First-principles data

[r2SCAN+rVV10 shifted to the HSE06 gap] Cl5 Fr1 Sn2 (space group I4/mcm): ordinary refractive index at 589 nm = 2.11, index of refraction for c-polarized light (589 nm) = 2.03
[r2SCAN] Sn1 Y2 (space group P-62m): ΔE_f = -0.74 eV per atom
[r2SCAN] Cr3 Nb4 Ru1 (space group Pmmm): Ru atomic magnetic moment μ(Ru) = 0.06 μ_B
[r2SCAN] C1 Cr1 Si2 W1 Y2 (space group Cm): ρλ product along the least favorable axis = 47.8 ×10⁻¹⁶ Ω m², spin polarization P of the electric current = -24 %
[r2SCAN] C3 W2 Y2 (space group C2/m): reflectance at a wavelength of 450 nm = 38 %, reflectance at a wavelength of 550 nm = 42 %, reflectance at a wavelength of 633 nm = 45 %, reflectance at a wavelength of 650 nm = 46 %
[r2SCAN] B3 Cr1 Fe1 (space group Cmcm): real part of the dielectric constant at a wavelength of 633 nm = 5.7, absorptive part ε_2 of the complex permittivity for 633 nm light = 23
[r2SCAN] Ca1 Hg1 Si1 (space group Cmcm): intraband plasma frequency = 4.71 eV, Fermi velocity v_F (rms) = 7.80 ×10⁵ m/s, ρ_0λ product = 18.6 ×10⁻¹⁶ Ω m², min. plasma freq. = 3.21 eV, plasma frequency along the direction where it is highest = 5.84 eV, ρ × λ (best axis) = 12.6 ×10⁻¹⁶ Ω m²
[r2SCAN] Al6 Ir5 La3 (space group Pmmn): DOS at the Fermi level (SOC included) = 0.51 per eV per atom, spin-orbit-corrected cohesive energy E_coh = 5.51 eV per atom
[r2SCAN+rVV10] CsHgAsS3 (space group P21/c): electron band mass = 0.48 m_0
[r2SCAN] Ru1 Zn2 (space group I4_1/amd): abs. cross section per particle volume (small sphere in water, 400–700 nm) = 14 μm²/μm³, abs. cross section per particle volume (small sphere in water, 700–1350 nm) = 6.1 μm²/μm³
[r2SCAN] Ba2 La1 O6 Sb1 (space group C2/m): density of states effective mass for electrons = 0.65 m_0, effective density of states for electrons at room temperature = 1.3e+19 cm^-3, E_CB2 − E_CB1 = 1.11 eV, effective mass of holes = 4.8 m_0, density of states effective mass of holes = 12 m_0, effective valence band density of states (300 K) = 1e+21 cm^-3
[r2SCAN+rVV10] SrAu2BiSb (space group P21/m): reflectance at a wavelength of 450 nm = 49 %, reflectance at a wavelength of 550 nm = 48 %, reflectance at a wavelength of 633 nm = 48 %, reflectance at a wavelength of 650 nm = 49 %
[r2SCAN] Rh5 Ti1 Zn2 (space group I4/mmm): Ti 3d PDOS at E_F (states/eV/Ti atom) = 0.44, Rh 4d PDOS at E_F (states/eV/Rh atom) = 0.51, Zn 3d PDOS at E_F (states/eV/Zn atom) = 0.014
[r2SCAN+rVV10] Nb1 P1 S6 (space group I4_1/acd): energy separation between the two highest valence bands = 0.10 eV
[r2SCAN] As1 Ni5 (space group C2/m): magnetic moment = 0.00 μB/atom
[r2SCAN+U] FeH2P3O10 (space group P21/c): elastic shear modulus = 27.5 GPa, elastic modulus (E) = 64.8 GPa, ν = 0.18, ρ = 2.76 g/cm^3, bulk modulus under hydrostatic loading = 31.5 GPa, Ranganathan–Ostoja-Starzewski anisotropy index = 0.83